First-principles data

1. tetragonal CdSn5O6 (space group P4mm), cell parameters taken from MgSn5O6: PBE+D3(BJ) electronic density of states near the Fermi level (within about 0.4 eV) 0.149 states/eV per atom
2. rock-salt CaTe (space group Fm-3m): HSE06@PBE calculated direct gap E_g,dir 3.573 eV
3. tetragonal ordered In0.5Al0.5Sb (space group P-4m2): DFT (PBEsol) bulk modulus B_0 48 GPa
4. Ta2Nb3C5 (space group P-6m2), on the lattice of Ta2Nb3N5: DFT (PBEsol) mean nearest-neighbour distance 2.214 Å, mean distance between the carbon site and the 6 closest atoms 2.216 Å
5. orthorhombic BC2O (space group Pmm2): DFT (PBEsol) formation energy per atom -0.23 eV/atom
6. TiSb (space group P63/mmc), started as wurtzite: DFT (PBE) electronic density of states near the Fermi level (within about 0.2 eV) 1.400 states/eV per atom, mean carrier speed at the Fermi energy 2.092 10⁵ m/s, relative energy E_rel (reference: P63/mmc structure) 363.6 meV/atom
7. tetragonal strontium zirconate (space group I4/mcm), -3% [110] uniaxial strain: PBE0@PBE calculated band gap 6.20 eV
8. rhombohedral YBiCr2O6 (space group R3), biaxial ε_∥ = +2.4%, (0001) plane: DFT (PBE) strain along the (0001) plane normal -3.097 %
9. tetragonal Sc2GaN3 (space group I4/mmm): DFT (PBE) Voigt–Reuss–Hill shear modulus 134.0 GPa, E_VRH 326.5 GPa, single-crystal elastic constant C11 390.6 GPa, single-crystal elastic constant C12 54.46 GPa, single-crystal elastic constant C13 130.6 GPa
10. trigonal KTlBr2 (space group P-3m1): DFT (PBEsol) formation energy per atom -1.36 eV/atom
11. rhombohedral Fe3PtNi4 (space group R-3m), biaxial ε_∥ = +1.5%, (0001) plane: DFT (PBEsol) electronic density of states near the Fermi level (within about 0.2 eV) 1.008 states/eV per atom, electron spin polarization in an energy window around E_F -68.68 %, maximum spin magnetic moment on a single atom 2.675 μ_B, energy difference ΔE with respect to the unstrained lattice 6.365 meV/atom, ⟨σ_∥⟩ (tension positive) 6.259 GPa
12. trigonal K2NaCl3 (space group P-3m1), P-3m1 ordering, 17% unlike pairs: DFT (PBE) formation energy per atom -1.92 eV/atom
13. cubic ordered Hf0.75Ti0.25O2 (space group Pm-3m): MACE-MPA-0 (machine-learned potential) formation energy per atom -3.46 eV/atom
14. rhombohedral ordered Sn0.25Si0.75 (space group R3m), +3% [0001] uniaxial strain: GFN1-xTB (tight binding) (remark: without LO-TO splitting) maximum zone-center phonon frequency (no LO-TO splitting) 431 1/cm
15. monoclinic SrHfP6 (space group Cm): PET-MAD-S 1.6 (machine-learned potential) volume per atom 19.4 Å³ per atom
16. Os3Ga (space group P63/mmc): DFT (PBE) volume per atom 14.4 Å³ per atom
17. trigonal ordered VWS0.5Se3.5 (space group P3m1): DFT (PBE) calculated band gap 0.00 eV
18. wurtzite ZnO (space group P63mc), +1.5% shear strain between [11-20] and [0001]: DFT-LDA (remark: doubtful) direction-averaged optical dielectric constant 5.282 [experiment: unstrained ZnO (P63mc): electronic permittivity 3.73]
19. tetragonal SnBiSbS4 (space group I-4m2): DFT (PBE) volume per atom 25.8 Å³ per atom
20. orthorhombic AuCuSn2 (space group Pnnm): RPBE electronic density of states near the Fermi level (within about 0.2 eV) 0.344 states/eV per atom
21. monoclinic LaYNb2O8 (space group C2): HSEsol calculated direct gap E_g,dir 5.308 eV
22. SnTe (space group Pm-3m): DFT (PBEsol) bulk modulus B_0 51 GPa [experiment: SnTe (cubic, Fm-3m): bulk modulus 43.3 GPa (single crystal, 250 K, from single-crystal elastic constants)]
23. orthorhombic ordered Cd1.5Zn1.5CTe (space group Cmm2): DFT (PBE) electronic density of states near the Fermi level (within about 0.2 eV) 0.232 states/eV per atom
24. orthorhombic GeSi2O6 (space group C222), biaxial ε_∥ = +0.5%, (001) plane: rigid-ion Morse (force field) energy difference ΔE with respect to the unstrained lattice 0.303 meV/atom, ⟨σ_∥⟩ (tension positive) 0.651 GPa